DFT results

Formula & Space group & System & Functional & Remark & Result \\
\hline
CuRh & P$\bar{6}$m2 & - & MACE-MPA-0 (machine-learned potential) & - & K$_0$ 187 GPa \\
Si$_2$CGe & Cm & +1% biaxial strain in the (001) plane & CHGNet 0.3.0 (machine-learned potential) & doubtful: it relaxed to a cell whose proportions differ from the given one's by over 8% & strain energy per atom 1.557 meV per atom; mean in-plane stress σ$_∥$ (positive = tensile) 1.575 GPa \\